* monoclinic hafnium oxide [P21/c], hafnium-site magnesium neighboring oxygen-site nitrogen, charge +2, spin 1/2, on the O site with 3 Hf at a mean 2.08 Å, about C1 symmetry, nucleus: Hf with 7 O at 2.07 to 2.26 Å, 3.31 Å from the atom with the most spin: r²SCAN on HSE06 geometries (remark: the isotropic part lacks core polarization) isotropic hyperfine coupling constant of ¹⁷⁷Hf 22.4 MHz, dipolar ¹⁷⁷Hf hyperfine coupling constant T (A∥ = a_iso + 2T) 2.47 MHz